Simulation summary

formula & system & method & remark & infrared intensity per cell, sum of the two in-plane polarizations [km/mol] \\
\hline
α-cristobalite SiO2(101) with 4.9 single silanols per nm² & band of the symmetric C-H stretch of CH2 bonded to C and Zn (one mode per cell) at the reacting site after the step Hf-O-H* + ZnEt2 → Hf-O-ZnEt* + C2H6 (earlier: HfCl4 binds at O-H and loses Cl as HCl, then H2O replaces the grafted group's Cl with OH, releasing HCl (three times)), 1.6 nm² cell & GGA-PBEsol & not checked against measurements; another conformer than in r2SCAN+rVV10; the product may have lower forms; rough, from few k-points & 0.8 \\